## clean Ru(0001) surface, reaction Ru(EtCp)2 → C14H17Ru* + H* (by C-H scission; Ru(EtCp)2 = bis(ethylcyclopentadienyl)ruthenium) at a full inhibitor layer of trimethylamine (bound by NMe3 → C3H8N* + ½ H2; 3.2 per nm²), 1.57 nm² periodic slab model
r²SCAN+rVV10 results
remark: not checked against measurements; an unconfirmed saddle
transition-state energy (relative to the separated reactants): 0.47 eV
activation barrier (from the adsorbed state): 1.31 eV
shift of the transition-state energy by the inhibitor (inhibited less uninhibited surface, each at its best site): 2.77 eV